First-principles data

A Zn atom (bonded to 4 O; 2.93 Å from the defect) at an O vacancy holding one H (charge +1; as H on metal; the missing O was bonded to 1 In and 3 Zn; nearest metals Zn at 1.9 Å, Zn at 2.3 Å, In at 2.6 Å, Zn at 2.9 Å and Ga at 3.2 Å) in a-InGaZnO4 (cooling rate 270 K/ps) was studied in LAK on r²SCAN geometries (remark: such values missed their lab check; a learned potential made the glass; includes a lasting rearrangement of the glass; the sign means little, as η is near 1), where its QCC C_Q for Zn-67 equals 24.4 MHz.
Within transition-state theory on ωB97M-V//r²SCAN+rVV10, the reaction O-H* + RuCpEt(CO)2 → O-RuEt(CO)2* + CpH (RuCpEt(CO)2 = dicarbonyl(cyclopentadienyl)(ethyl)ruthenium) at a full inhibitor layer of (dimethylamino)trimethylsilane (bound by SiMe3(NMe2) + H* → SiC3H9* + C2H7N; 2.8 per nm²), less one molecule per cell, on a-SiO2 with a surface OH coverage of 4.1 per nm² (1.45 nm² slab cell, gas phase at 10 Pa) (remark: not checked against measurements; one patch of a glass that a learned potential made; the slab has a lower form; with estimated vibrations) is found to have an Arrhenius E_a of the reaction from the adsorbed state at 250 °C of 1.89 eV, a log10[k(250 °C)/s⁻¹] for the adsorbed precursor state reacting of -5.6, a log10 of the back-reaction rate constant in s⁻¹ at 250 °C of 7.2, a −k_B d ln k_des/d(1/T) of the gaseous product at 250 °C of 1.07 eV, a base-10 logarithm of the product desorption rate constant in s⁻¹ at 250 °C of 6.3 and a log10 of the reactive sticking probability at 250 °C of -18.2.